With r2SCAN, we obtain for a normal As–As bond plus one extra O atom near the interface of Al2O3 with As-terminated GaAs(001) (1.0 Å deep in GaAs, interface 1, top As-terminated GaAs(001)/Al2O3 interface) (remark: one site in one model; shallow levels aren't counted; the passivant doesn't stay bonded at the defect; the defect moves or rebonds away from this site; includes a wider rearrangement of the stack) an energetically favoured charge state with EF at the top of the GaAs valence band of 0.00 e and a most stable defect charge when the Fermi energy is at the bottom of the GaAs conduction band of -2 e.